Computed values

Calculations on CdGaSbS (space group R3m) with DFT (r2SCAN) yield an elastic shear modulus of 26 GPa and a tensile modulus of 69 GPa.

Calculations on PbPt2Te3 (space group P-3m1) with r²SCAN+rVV10 yield an elastic shear modulus of 26 GPa and a tensile modulus of 68 GPa.

Calculations on Na2Ni(C3H2O3N3)4·6H2O (space group P-1) with r²SCAN+rVV10 yield an elastic shear modulus of 13 GPa and a tensile modulus of 36 GPa.

Calculations on Li2TeCl6 (space group P-31m) with r²SCAN+rVV10 yield an elastic shear modulus of 10 GPa and a tensile modulus of 25 GPa.

With DFT (r2SCAN), we obtain for Ni12Mn3W (space group P4/mmm) an elastic shear modulus of 104 GPa and a tensile modulus of 267 GPa.

Calculations on UDyN2 (space group R-3m) with DFT (r2SCAN) yield an elastic shear modulus of 110 GPa and a tensile modulus of 274 GPa.

With DFT (r2SCAN), we obtain for Ta2Sr4O9 (space group P-3c1) an elastic shear modulus of 42 GPa and a tensile modulus of 112 GPa.

Calculations on Pb27Sn8MoTe36 (space group Pmm2) with r²SCAN+rVV10 yield an elastic shear modulus of 24 GPa and a tensile modulus of 60 GPa.

Calculations on trirutile WV2O6 with r²SCAN+U yield an elastic shear modulus of 100 GPa and a tensile modulus of 261 GPa.

With r²SCAN+rVV10, we obtain for Zr5As2Te4 (space group R-3m) an elastic shear modulus of 33 GPa and a tensile modulus of 85 GPa.

With r²SCAN+rVV10, we obtain for LaSeS (space group P21/c) an elastic shear modulus of 42 GPa and a tensile modulus of 105 GPa.

Calculations on Ga3Zn2Ca3 (space group Cmcm) with DFT (r2SCAN) yield an elastic shear modulus of 33 GPa and a tensile modulus of 81 GPa.

With r²SCAN+U, we obtain for V3Zn2O8 (space group P63mc) an elastic shear modulus of 58 GPa and a tensile modulus of 155 GPa.

With r²SCAN+rVV10, we obtain for BaLu2O4 (space group Pnma) an elastic shear modulus of 72 GPa and a tensile modulus of 185 GPa.

With r²SCAN+rVV10, we obtain for SnTeS (space group P21/c) an elastic shear modulus of 8 GPa and a tensile modulus of 20 GPa.

Calculations on Mg5CdS6 (space group C2/m) with DFT (r2SCAN) yield an elastic shear modulus of 53 GPa and a tensile modulus of 130 GPa.

With DFT (r2SCAN), we obtain for normal spinel In2MgS4 an elastic shear modulus of 28 GPa and a tensile modulus of 73 GPa.

Calculations on Ir2LiO6 (space group P321) with DFT (r2SCAN) yield an elastic shear modulus of 121 GPa and a tensile modulus of 304 GPa.

Calculations on AgCrZrS4 (space group Imma) with DFT (r2SCAN) yield an elastic shear modulus of 26 GPa and a tensile modulus of 71 GPa.

Calculations on Ga4SiC4 (space group P63mc) with DFT (r2SCAN) yield an elastic shear modulus of 121 GPa and a tensile modulus of 289 GPa.

With r²SCAN+D4, we obtain for SbSiTe3 (space group R-3) an elastic shear modulus of 13 GPa and a tensile modulus of 33 GPa.

With r²SCAN+rVV10, we obtain for CdC2O2N2H6I2 (space group P-1) an elastic shear modulus of 5 GPa and a tensile modulus of 15 GPa.

Calculations on V2CaO6 (space group C2/m) with DFT (r2SCAN) yield an elastic shear modulus of 43 GPa and a tensile modulus of 105 GPa.

Calculations on WTa3 (space group Immm) with DFT (r2SCAN) yield an elastic shear modulus of 80 GPa and a tensile modulus of 215 GPa.